Computed values

r2SCAN predicts that ClH2IO2Sr2 [#156] has a formation energy of -2.2 eV/atom.

r2SCAN+rVV10 predicts that C10H12F6FeN4O6S2 [#2] has a F 2p electron count per atom (filled states) of 4.9 and a barycentre of the filled part of the F 2p band referenced to the valence band edge E_v of -7.78 eV.

r2SCAN gives Sr3Pd4Si4 [Immm] a (ρλ)_max (worst transport axis) of 44.6 ×10⁻¹⁶ Ω m².

r2SCAN+rVV10 gives C11H12N2O3S [#2] a NN C–S separation of 1.69 angstrom.

r2SCAN+rVV10 gives Ag3Se8Y3Zr [#166] a VB1–VB2 splitting of 0.00 eV.

r2SCAN gives Ir2MoIn [P4/mmm] a mean atoms-in-molecules (AIM) basin volume for Ir of 18.1 Å³, a mean atoms-in-molecules (AIM) basin volume for Mo of 12.4 Å³ and a mean atoms-in-molecules (AIM) basin volume for In of 14.4 Å³.

r2SCAN+rVV10 gives La6MnSb15 [#44] a formation energy of -0.9 eV/atom.

r2SCAN predicts that Rb3TiF7 [P4/mbm] has an EFG V_zz (Ti) of 0.85 ×10²¹ V/m², a η of the EFG at Ti of 0.66, a size of the Ti NMR quadrupolar coupling C_Q of 5.08 MHz and a highest pure quadrupole resonance frequency of titanium of 1.04 MHz.